amorphous HfO2 with 6.7 OH per nm², reaction SiMe2(C2H4CF3)(NMe2) → SiMe2(C2H4CF3)* + NMe2* (SiMe2(C2H4CF3)(NMe2) = (dimethylamino)dimethyl(3,3,3-trifluoropropyl)silane), 1.19 nm² cell by HSE06-D3(BJ)//r2SCAN+rVV10 (remark: not checked against measurements; one patch of a glass that a learned potential made; other bonds change too) -> reaction energy before product desorption, relative to the separated reactants -0.69 eV
W (110), bare, reaction C6H5* + H2O → C6H6 + OH* at a full inhibitor layer of C6H6 (bound by C6H6 → C6H5* + ½ H2; 2.7 per nm²), supercell area of 1.48 nm² by rev-vdW-DF2//r2SCAN+rVV10 (remark: r2SCAN+rVV10 missed its lab check on layers' densities and losses; includes a rearrangement of the surface) -> activation energy from the adsorbed state 0.10 eV
bare TiN(100), reaction [CHO2]* + Mo(CO)6 → [CHO2]Mo(CO)5* + CO at a full inhibitor layer of HCOOH (bound by HCOOH → CHO2* + ½ H2; 5.6 per nm²), 1.78 nm² cell by optB88-vdW//r2SCAN+rVV10 (remark: not checked against measurements; from a constrained structure, not a true saddle; its electronic state is in doubt) -> activation energy from the adsorbed state 1.79 eV
SiOCH model surface of methylated a-SiO2 (2.8 Si-CH3/nm², 1.4 OH/nm²), reaction O-H* + Ru(tmm)(CO)3 → O-Ru(CO)3(tmm·H)* (Ru(tmm)(CO)3 = tricarbonyl(trimethylenemethane)ruthenium) at a full inhibitor layer of (3-aminopropyl)triethoxysilane (bound by APTES + H* → SiC7H18NO2* + C2H6O; 0.7 per nm²), supercell area of 1.45 nm² by r2SCAN+rVV10 (remark: one patch of a glass that a learned potential made; the slab may have a lower form) -> d_TS(H–C), reacting atoms 1.91 angstrom, d_TS(Ru–O), reacting atoms 2.73 angstrom, d_TS(O–H), reacting atoms 0.99 angstrom, d_TS(Ru–C), reacting atoms 3.14 angstrom
Ru (0001), bare, reaction Cu(hfac)2 → Cu(hfac)* + hfac* (Cu(hfac)2 = bis(hexafluoroacetylacetonato)copper) at a full inhibitor layer of (dimethylamino)trimethylsilane (bound by SiMe3(NMe2) → SiC5H14N* + ½ H2; 1.9 per nm²), less one molecule per cell,, 10 Pa gas pressure, 1.57 nm² cell by transition-state theory on optB88-vdW//r2SCAN+rVV10 (remark: not checked against measurements; from a constrained structure, not a true saddle; with estimated vibrations) -> log10 of the site-normalised net rate (s⁻¹) at 150 °C, parallel reactions not considered 4.1, log10 of the site-normalised net rate (s⁻¹) at 250 °C, parallel reactions not considered 4.0, log10 of the site-normalised net rate (s⁻¹) at 350 °C, parallel reactions not considered 4.0